DFT results

Task: estimate the PBEsol result for an atomically thin sheet of ordered Hf0.5Zr0.5S2 (P2/m) (1 monolayer).
Answer: E_vac − E_CBM 5.35 eV

Q: What does PBEsol give for a neutral O interstitial (O_i) in rutile IrO2 (24 atoms per supercell)?
A: The density of electronic states g(E) within roughly 0.4 eV on either side of the Fermi level is 0.449 states/eV per atom.

Task: estimate the PBE result for a (110) slab of L10 NiFe (P4/mmm) (film thickness 10.5 Å) (remark: doubtful).
Answer: spin polarisation in the vicinity of the Fermi level -61.44 %

Task: estimate the LDA result for Se substituting for P in TiPI (P3m1) (1 in 9) (remark: doubtful: the run may have ended in a false, metastable or unconverged electronic or spin state).
Answer: total magnetic moment per cell 0.012 μB and maximum spin magnetic moment on a single atom 0.003 μB

Q: What does rev-vdW-DF2 give for an atomically thin sheet of Pt1 Se3 Te1 Zr1 (Cm) (2 monolayers) (remark: doubtful)?
A: The work function is 4.66 eV.

Q: What does PBEsol give for a (110) slab of Fe2 Pd1 Pt1 (Pmmm) (film thickness 8.7 Å)?
A: The avg. NN distance rNN is 2.596 Å, the slab thickness between the outermost nuclei is 6.512 Å and the shortest nearest-neighbor distance is 2.585 Å.

Task: estimate the PBEsol result for a (100) slab of ordered Sn0.5Ge0.5O2 (Cmmm) (film thickness 9.7 Å).
Answer: surface energy 1.24 J/m^2

Q: What does LAK give for a (001) slab of S2 Sn1 (Fd-3m) (film thickness 10.4 Å)?
A: The calculated Eg^dir is 1.398 eV.
In the lab, bulk S2 Sn1 (CdI2 type (C6), P-3m1) shows a smallest direct gap of 2.88 eV (direct transition, optical absorption).